Computed values

Q: What does rev-vdW-DF2 give for ligand dissociation IrO(acac)* → acac* + IrO* on the (100) facet of Ir (acac: acetylacetonate) (remark: the barrier may be too low, as DFT didn't follow the whole path)?
A: The breaking Ir-O bond distance at the TS is 2.79 angstrom, the imaginary frequency of the transition state (magnitude, rigid slab) is 51 cm⁻¹, the net Bader charge on the adsorbate in the activated complex is -1.06 e and the ZPE(TS) − ZPE(reactant state) is -0.02 eV.